Computed values

At the DFT-r2SCAN level, Au3Ag4 intermetallic (Immm) shows a density of states within about 0.2 eV of the Fermi level of 0.227 states/eV per atom.